Computed values

gas-phase DEA reaction InH₂F + e⁻ → InHF + H⁻ by r²SCAN-D4//ωB97X-D3(BJ) (remark: not checked against measurements) → minimum energy thermochemically required for the reaction at 0 K 2.11 eV
gas-phase dissociative ionization e⁻ + Mo(NtBu)2Me → Mo(NtBu)2 + CH3⁺ + 2 e⁻ by r²SCAN-D4//ωB97X-D3(BJ) (remark: not checked against measurements; a ground state's spin is unsure) → minimum energy thermochemically required for the reaction at 0 K 12.96 eV
dissociative ionization of gaseous BFCl₂ into BFCl + Cl⁺ + 2 e⁻ by electron impact by PBE0-D3(BJ)//ωB97X-D3(BJ) (remark: not checked against measurements) → minimum energy thermochemically required for the reaction at 0 K 18.07 eV
gas-phase dissociative electron attachment e⁻ + Te(NMe2)(OH) → Te(NMe2)⁻ + OH by ωB97M-V//ωB97X-D3(BJ) (remark: not checked against measurements) → minimum energy thermochemically required for the reaction at 0 K 1.10 eV
gas-phase ion-pair formation e⁻ + SiCl2(NMe2) → SiCl(NMe2)⁺ + Cl⁻ + e⁻ by B2GP-PLYP-D3(BJ)//ωB97X-D3(BJ) (remark: not checked against measurements) → minimum energy thermochemically required for the reaction at 0 K 7.63 eV
gas-phase EI fragmentation pathway Sc(OH)₃ + e⁻ → [Sc(OH)₂]⁺ + OH + 2e⁻ by PBE0-D3(BJ)//ωB97X-D3(BJ) (remark: not checked against measurements) → minimum energy thermochemically required for the reaction at 0 K 11.24 eV
reaction CH₂FBr(g) + e⁻ → CH₂F⁺(g) + Br(g) + 2e⁻ by PBE0-D3(BJ)//ωB97X-D3(BJ) → minimum energy thermochemically required for the reaction at 0 K 12.07 eV
the gas-phase dissociative ionization e⁻ + Sn(NMe2)2 → Sn(NMe2) + NMe2⁺ + 2 e⁻ by B2GP-PLYP-D3(BJ)//ωB97X-D3(BJ) (remark: not checked against measurements; a ground state's spin is unsure; the ion is taken intact, though it has a lower isomer) → minimum energy thermochemically required for the reaction at 0 K 11.38 eV
dissociative ionization of gaseous PBr₂ into PBr + Br⁺ + 2 e⁻ by electron impact by CCSD(T)//ωB97X-D3(BJ) (remark: not checked against measurements) → minimum energy thermochemically required for the reaction at 0 K 14.25 eV
gas-phase EI fragmentation pathway SiH₃(NiPr₂) + e⁻ → [SiH₃]⁺ + NiPr₂ + 2e⁻ by r²SCAN-D4//ωB97X-D3(BJ) (remark: not checked against measurements) → minimum energy thermochemically required for the reaction at 0 K 11.70 eV
the gas-phase dissociative electron attachment e⁻ + RhOBr → RhBr⁻ + O by PBE0-D3(BJ)//ωB97X-D3(BJ) (remark: not checked against measurements) → minimum energy thermochemically required for the reaction at 0 K 2.14 eV
the gas-phase ion-pair formation e⁻ + CH2C≡CH → CH2C⁺ + CH⁻ + e⁻, parent molecule: propargyl radical by ωB97M-V//ωB97X-D3(BJ) (remark: not checked against measurements) → minimum energy thermochemically required for the reaction at 0 K 16.60 eV
the gas-phase dissociative ionization e⁻ + W(C6H6)(CO)2 → W(C6H6)(CO)⁺ + CO + 2 e⁻ by B2GP-PLYP-D3(BJ)//ωB97X-D3(BJ) (remark: not checked against measurements) → minimum energy thermochemically required for the reaction at 0 K 9.17 eV
gas-phase dissociative electron attachment e⁻ + Si(NMe2)3(OH) → Si(NMe2)2(OH)⁻ + NMe2 by ωB97M-V//ωB97X-D3(BJ) (remark: not checked against measurements) → minimum energy thermochemically required for the reaction at 0 K 3.15 eV
dissociative ionization of gaseous HOI into IO + H⁺ + 2 e⁻ by electron impact by PBE0-D3(BJ)//ωB97X-D3(BJ) (remark: not checked against measurements) → minimum energy thermochemically required for the reaction at 0 K 17.60 eV
ion-pair production in the gas phase (e + MoClI → MoI⁺ + Cl⁻ + e) by B2GP-PLYP-D3(BJ)//ωB97X-D3(BJ) (remark: not checked against measurements) → minimum energy thermochemically required for the reaction at 0 K 8.10 eV
gas-phase dissociative electron attachment e⁻ + hmds → (CH3)2SiNSi(CH3)3 + CH3⁻, parent molecule: bis(trimethylsilyl)aminyl radical by B2GP-PLYP-D3(BJ)//ωB97X-D3(BJ) (remark: not checked against measurements) → minimum energy thermochemically required for the reaction at 0 K 1.51 eV
O-loss channel forming ZrI₂⁻ in DEA to gaseous ZrOI₂ by B2GP-PLYP-D3(BJ)//ωB97X-D3(BJ) (remark: not checked against measurements; a ground state's spin is unsure) → minimum energy thermochemically required for the reaction at 0 K 6.16 eV
gas-phase ion-pair formation e⁻ + BCl3(NHMe2) → BCl3⁻ + HNMe2⁺ + e⁻ by r²SCAN-D4//ωB97X-D3(BJ) (remark: not checked against measurements) → minimum energy thermochemically required for the reaction at 0 K 8.58 eV
gas-phase dissociative electron attachment e⁻ + RuCp → Ru⁻ + Cp by CCSD(T)//ωB97X-D3(BJ) (remark: not checked against measurements; some of this molecule's thresholds have a large triples correction; an atom's spin-orbit lowering may be too small) → minimum energy thermochemically required for the reaction at 0 K 2.38 eV
the gas-phase dissociative electron attachment e⁻ + ZrEt → Zr + C2H5⁻ by B2GP-PLYP-D3(BJ)//ωB97X-D3(BJ) (remark: not checked against measurements; a ground state's spin is unsure; an atom's spin-orbit lowering may be too small) → minimum energy thermochemically required for the reaction at 0 K 2.64 eV
gas-phase ion-pair formation e⁻ + In(CH2SiMe3)Cl2 → InCl2⁻ + CH2SiMe3⁺ (rearranged) + e⁻ by ωB97M-V//ωB97X-D3(BJ) (remark: not checked against measurements) → minimum energy thermochemically required for the reaction at 0 K 5.83 eV
the gas-phase dissociative electron attachment e⁻ + 1,3-C4H6 → C2H3⁻ + C2H3, parent molecule: 1,3-butadiene by CCSD(T)//ωB97X-D3(BJ) (remark: not checked against measurements) → minimum energy thermochemically required for the reaction at 0 K 4.24 eV
the gas-phase dissociative ionization e⁻ + SiFClBrI → SiFBrI⁺ + Cl + 2 e⁻ by ωB97M-V//ωB97X-D3(BJ) (remark: not checked against measurements) → minimum energy thermochemically required for the reaction at 0 K 12.34 eV
gas-phase dissociative ionization e⁻ + Ru(CO)3(NMe3) → Ru(CO)3 + NMe3⁺ + 2 e⁻ by B2GP-PLYP-D3(BJ)//ωB97X-D3(BJ) (remark: not checked against measurements) → minimum energy thermochemically required for the reaction at 0 K 9.51 eV
H-loss channel forming Zn(SH)⁻ in DEA to gaseous ZnH(SH) by ωB97M-V//ωB97X-D3(BJ) (remark: not checked against measurements) → minimum energy thermochemically required for the reaction at 0 K 1.61 eV
gas-phase dissociative ionization e⁻ + Si(NMe2)(OMe) → Si(NMe2) + OCH3⁺ (rearranged) + 2 e⁻ by CCSD(T)//ωB97X-D3(BJ) (remark: not checked against measurements) → minimum energy thermochemically required for the reaction at 0 K 11.75 eV
the gas-phase ion-pair formation e⁻ + MnBr(CO) → Mn(CO)⁺ + Br⁻ + e⁻ by ωB97M-V//ωB97X-D3(BJ) (remark: not checked against measurements) → minimum energy thermochemically required for the reaction at 0 K 7.16 eV
Ca⁺ + I + 2e⁻ channel of gas-phase CaI electron ionization by ωB97M-V//ωB97X-D3(BJ) (remark: not checked against measurements) → minimum energy thermochemically required for the reaction at 0 K 8.74 eV
gas-phase dissociative electron attachment e⁻ + TiF4(PMe3) → TiF3(PMe3) + F⁻ by r²SCAN-D4//ωB97X-D3(BJ) (remark: not checked against measurements) → minimum energy thermochemically required for the reaction at 0 K 2.42 eV
gas-phase dissociative electron attachment e⁻ + SnHMe2 → SnHMe + CH3⁻ by CCSD(T)//ωB97X-D3(BJ) (remark: not checked against measurements) → minimum energy thermochemically required for the reaction at 0 K 1.63 eV
gas-phase dissociative ionization e⁻ + GaMe(OSiH3) → Ga(OSiH3) + CH3⁺ + 2 e⁻ by B2GP-PLYP-D3(BJ)//ωB97X-D3(BJ) (remark: not checked against measurements) → minimum energy thermochemically required for the reaction at 0 K 10.53 eV